Calculated properties

## hexagonal AcAt3 (P63/m)
hybrid DFT (HSE06) results
formation enthalpy: -1.96 eV per atom

## tetragonal Cu4Ni intermetallic (I4/m)
EAM (force field) results
elastic stiffness constant C44: 87.79 GPa
isotropic Poisson ratio (VRH): 0.311
aggregate compressional wave velocity VP: 4.876 km s⁻¹
isotropic aggregate VS: 2.554 km s⁻¹
elastic-constant Debye temperature TD: 375.2 K

## tetragonal NbRuNiAl intermetallic (I-4m2), (100) surface, d_slab = 4.0 Å
r2SCAN+rVV10 results
surface energy γ: 2.57 J/m²

## monoclinic Mg3ZnHf4N8 (magnesium zinc hafnium nitride) (C2)
DFT (r2SCAN) results
cell volume per atom: 13.8 A^3/atom

## monoclinic CGe2Si4Sn (Cm)
HISS results
remark: doubtful: the cell and its end members may not have kept one structure
enthalpy of mixing ΔH_mix from the Cm end members Si4CGe3 and Si4CSn3: 62.70 meV per atom

## monoclinic In6PSb5(110) surface (C2/m), d_slab = 7.9 Å
DFT (r2SCAN) results
surface energy γ: 0.18 J/m²

## hexagonal zirconium monophosphide (P63/mmc), point defect Hf_{Zr}, substituted fraction x = 1/16
DFT (r2SCAN) results
average DOS within approximately ±0.4 eV of the Fermi level: 0.299 states/eV per atom

## La2NiZnO6 (R-3), (11-20) surface, 5.5 Å film
hybrid DFT (HSE06) results
conduction band minimum below the vacuum level: 5.63 eV

## tetragonal Ru2NiAl3 intermetallic (P4/mmm)
WC results
average DOS within approximately ±0.2 eV of the Fermi level: 0.587 states/eV per atom

## orthorhombic Ta2TiFe3As3 (tantalum titanium iron arsenide) (Amm2)
PET-OMat-S (machine-learned potential) results
formation enthalpy: -0.43 eV per atom

## tetragonal CaRhIrSn2 intermetallic (P4/nmm), (100) surface, d_slab = 8.8 Å
DFT (LDA) results
electron work function: 4.30 eV

## HfCoSi (Pnma), (001) surface, 10.5 Å film
DFT (LDA) results
remark: doubtful: it includes the strain energy of another functional's geometry
surface energy γ: 3.02 J/m²